First-principles data

With HSE06, we obtain for ordered K0.4Li0.6I (C2/m, no. 12) an average bond length from K to its 7 closest atoms of 3.636 Å.